Computed values

## orthorhombic Pca2₁ Hf0.5Zr0.5O2, (101) film, +3% biaxial strain, Hf16Zr16O64 SQS cell, homogeneous polarization switching via the tetragonal phase
GGA-PBEsol results
remark: not checked against measurements; the tetragonal structure is distorted
Ps along c (ΔP/2): 43.7 μC/cm²

## Ru self-diffusion along the coincidence interface of Ru(0001) with bcc Ta(110), matched at 6:5 surface cells, rotated by 19.5°, Ta strained by 0.2% and -1.8%
r2SCAN meta-GGA results
remark: this method missed its lab check; an idealized interface; metastable, as the host can rebuild around the defect
formation energy of a Ru vacancy, E_f^vac: 1.97 eV